DFT results

DFT-LDA run on AlNbO4 in Cmmm, (010) surface, 6.5 Å film finished: ionization potential = 7.39 eV
r2SCAN meta-GGA run on dyscrasite (Ag3Sb) in Pmm2, point defect Zn_Ag (site 3 of 3), 8.33% Zn doping finished: cell length a = 3.282 angstrom, lattice parameter b = 4.588 angstrom, unit-cell parameter c = 5.229 angstrom, average nearest-neighbor distance at the 12-coordinate dopant site = 3.004 angstrom, volume change per atom = -0.024 %
DFT-LDA run on GaGeTe, neutral Te vacancy in a sheet, 24-atom cell (remark: doubtful) finished: ionization potential = 4.93 eV
AM05 run on Fe2Co in Fmmm, (010) surface, 4.0 Å film finished: mean density of states in a window of roughly ±0.2 eV centred on EF = 0.857 states/eV per atom, degree of spin polarisation around EF = -52.29 %, max. atomic spin moment ms = 2.689 Bohr magnetons